DFT results

formula	symmetry	system	method	remark	calculated band gap [eV]	experiment
RuLiZn₂	Fm3̄m, No. 225	-	LDA	-	0.00	-
TiO2	Pmn21	on the lattice of HfO2	MS1	doubtful	2.25	unstrained TiO2 (phase not stated): band gap 3.2 eV (bulk)
Ag₂CuIn	I4/mmm, No. 139	-	LDA	-	0.00	-
Ga2AlPAs2	P3m1	-	SCAN	-	1.31	-
Cd₃Zn₃S₂Se₄	P3m1, No. 156	uniaxial strain ε = -1.6% along [11̄00]	HSE06	-	1.72	-
Fr2AuCl5	P4/mmm	-	PBEsol	-	0.00	-
MgZn₃Zr₄Rh₄	I4mm, No. 107	uniaxial strain ε = -0.8% along [001]	HSE12s	-	0.00	-
Mg₂NBr	R3m, No. 160	-	evGW0@PBEsol	-	3.10	-
SC16 gallium arsenide	Pa3̄, No. 205	uniaxial strain ε = +3% along [001]	HSE06	-	0.00	unstrained GaAs (phase not stated): band gap 1.42 eV (crystalline material)
GeSi₃	P3m1, No. 156	-	LDA	-	0.25	-
BaGeO	R3̄m, No. 166	-	PBEsol	-	0.00	-
infinite-layer CaFeO₂	P4/mmm, No. 123	-	PBEsol+DMFT	-	0.69	-